Simulation summary

When an O atom (bonded to 1 In and 3 Zn at 1.97 to 2.12 Å) in reduced-density amorphous InGaZnO₄ (ρ = 4.75 g cm⁻³) (defect-free quenched configuration #2) is calculated with LAK on r2SCAN geometries (remark: such values missed their lab check; a learned potential made the glass), the nuclear quadrupole coupling constant C_Q of ¹⁷O is -2.11 MHz. When an O atom (bonded to 1 In and 2 Ga at 1.84 to 2.15 Å) in amorphous indium gallium oxide with an atomic In:Ga ratio of 1:2 (defect-free quenched configuration #1) is calculated with r2SCAN (remark: such values missed their lab check; a learned potential made the glass), the nuclear quadrupole coupling constant C_Q of ¹⁷O is 4.97 MHz and the EFG tensor asymmetry is 0.84. When an O atom (bonded to 3 In and 1 Zn; 3.89 Å from the defect) at an O vacancy holding one H (charge +1; as H on metal; the missing O was bonded to 2 In and 2 Zn; nearest metals Zn at 1.8 Å, In at 2.2 Å, In at 2.4 Å, Zn at 2.6 Å and Zn at 3.0 Å) in amorphous In-Zn oxide (In:Zn = 1:3) is calculated with LAK on r2SCAN geometries (remark: such values missed their lab check; a learned potential made the glass; the sign means little, as η is near 1), the nuclear quadrupole coupling constant C_Q of ¹⁷O is 1.69 MHz. When an O atom (bonded to 2 In, 1 Ga and 1 Zn at 1.89 to 2.29 Å) in non-crystalline In–Ga–Zn oxide with [In]:[Ga]:[Zn] = 3:1:1 (defect-free quenched configuration #4) is calculated with r2SCAN with semicore states (remark: such values missed their lab check; a learned potential made the glass), the nuclear quadrupole coupling constant C_Q of ¹⁷O is 2.45 MHz. When an O atom (bonded to 1 In, 1 Ga and 1 Zn at 1.92 to 2.16 Å) in non-crystalline In–Ga–Zn oxide with [In]:[Ga]:[Zn] = 1:2:1 (defect-free quenched configuration #1) is calculated with r2SCAN with semicore states (remark: such values missed their lab check; a learned potential made the glass), the nuclear quadrupole coupling constant C_Q of ¹⁷O is 5.26 MHz. We ran r2SCAN on an O atom (bonded to 2 Ga and 1 Zn; 3.12 Å from the defect) at interstitial H (charge +1; as a hydroxyl; nearest metals Ga at 2.3 Å, Ga at 2.5 Å, Ga at 2.6 Å, In at 2.7 Å and In at 3.5 Å) in amorphous In-Ga-Zn oxide (In:Ga:Zn = 2:2:1) (remark: such values missed their lab check; a learned potential made the glass; includes a lasting rearrangement of the glass; the sign means little, as η is near 1) and found that its nuclear quadrupole coupling constant C_Q of ¹⁷O is 4.35 MHz and its EFG tensor asymmetry is 0.93. When an O atom (bonded to 1 In and 2 Zn at 1.83 to 2.04 Å) in non-crystalline In–Ga–Zn oxide with [In]:[Ga]:[Zn] = 1:1:2 (defect-free quenched configuration #6) is calculated with LAK on r2SCAN geometries (remark: such values missed their lab check; a learned potential made the glass), the nuclear quadrupole coupling constant C_Q of ¹⁷O is 4.48 MHz. When an O atom (bonded to 3 Ga at 1.84 to 1.88 Å) in non-crystalline In–Ga–Zn oxide with [In]:[Ga]:[Zn] = 1:3:2 (defect-free quenched configuration #7) is calculated with r2SCAN (remark: such values missed their lab check; a learned potential made the glass), the nuclear quadrupole coupling constant C_Q of ¹⁷O is 6.07 MHz and the EFG tensor asymmetry is 0.21. When an O atom (bonded to 3 Ga at 1.83 to 2.02 Å) in amorphous indium gallium oxide with an atomic In:Ga ratio of 1:5 (defect-free quenched configuration #2) is calculated with r2SCAN (remark: such values missed their lab check; a learned potential made the glass), the nuclear quadrupole coupling constant C_Q of ¹⁷O is 5.28 MHz and the EFG tensor asymmetry is 0.38. We ran LAK on r2SCAN geometries on an O atom (neighbours Ga at 1.84 Å (which has 4 O), Ga at 1.88 Å (5 O), In at 2.24 Å (5 O); 3.86 Å from the defect) at an O vacancy (charge +2; the missing O was bonded to 2 In and 1 Ga; nearest metals In at 2.1 Å, In at 2.7 Å, Ga at 3.0 Å, Ga at 3.1 Å and Ga at 3.2 Å) in amorphous indium gallium oxide with an atomic In:Ga ratio of 1:1 (remark: such values missed their lab check; a learned potential made the glass; includes a lasting rearrangement of the glass) and found that its nuclear quadrupole coupling constant C_Q of ¹⁷O is -3.51 MHz and its EFG tensor asymmetry is 0.54. When an O atom (bonded to 3 In; to 3 In and 1 Zn without the defect; 1.63 Å from the defect) at interstitial H (charge -1; as a hydroxyl; nearest metals Zn at 2.5 Å, In at 2.6 Å, In at 2.8 Å, In at 2.9 Å and In at 2.9 Å) in amorphous indium zinc oxide with an atomic In:Zn ratio of 5:1 is calculated with LAK on r2SCAN geometries (remark: such values missed their lab check; a learned potential made the glass; it may ionize in a larger cell; metals trap two of the electrons, and in HSE06 such forms are almost never as stable as charge +1; includes a lasting rearrangement of the glass), the nuclear quadrupole coupling constant C_Q of ¹⁷O is 4.17 MHz. We ran HSE06 on r2SCAN geometries on an O atom (bonded to 1 In and 3 Zn; 2.90 Å from the defect) at an O vacancy (charge +2; the missing O was bonded to 2 In and 2 Zn; nearest metals Zn at 2.3 Å, In at 2.4 Å, Zn at 2.5 Å, In at 2.6 Å and Zn at 3.0 Å) in non-crystalline In–Ga–Zn oxide with [In]:[Ga]:[Zn] = 5:1:6 (remark: such values missed their lab check; a learned potential made the glass) and found that its nuclear quadrupole coupling constant C_Q of ¹⁷O is 1.79 MHz. When an O atom (bonded to 1 In, 1 Ga and 1 Zn at 1.85 to 2.16 Å) in non-crystalline In–Ga–Zn oxide with [In]:[Ga]:[Zn] = 3:1:2 (defect-free quenched configuration #7) is calculated with HSE06 on r2SCAN geometries (remark: such values missed their lab check; a learned potential made the glass), the nuclear quadrupole coupling constant C_Q of ¹⁷O is 4.74 MHz. We ran HSE06 on r2SCAN geometries on an O atom (bonded to 1 In and 2 Ga; 3.09 Å from the defect) at an O vacancy holding two H (charge 0; as two H on metals; the missing O was bonded to 2 In, 1 Ga and 1 Zn; nearest metals Zn at 1.9 Å, Ga at 2.1 Å, In at 2.5 Å, In at 3.1 Å and In at 3.6 Å) in non-crystalline In–Ga–Zn oxide with [In]:[Ga]:[Zn] = 3:2:1 (remark: such values missed their lab check; a learned potential made the glass; the sign means little, as η is near 1) and found that its nuclear quadrupole coupling constant C_Q of ¹⁷O is 4.19 MHz. When an O atom (bonded to 3 In at 2.03 to 2.08 Å) in non-crystalline In–Ga–Zn oxide with [In]:[Ga]:[Zn] = 4:2:3 (defect-free quenched configuration #1) is calculated with r2SCAN (remark: such values missed their lab check; a learned potential made the glass), the nuclear quadrupole coupling constant C_Q of ¹⁷O is 4.37 MHz and the EFG tensor asymmetry is 0.43. We ran r2SCAN on an O atom (bonded to 2 In and 2 Zn; 3.09 Å from the defect) at interstitial H (charge +1; as a hydroxyl; nearest metals In at 2.6 Å, In at 2.6 Å, Zn at 2.7 Å, Zn at 2.8 Å and Zn at 3.0 Å) in amorphous indium zinc oxide with an atomic In:Zn ratio of 2:1 (remark: such values missed their lab check; a learned potential made the glass; includes a lasting rearrangement of the glass) and found that its nuclear quadrupole coupling constant C_Q of ¹⁷O is 2.66 MHz and its EFG tensor asymmetry is 0.54.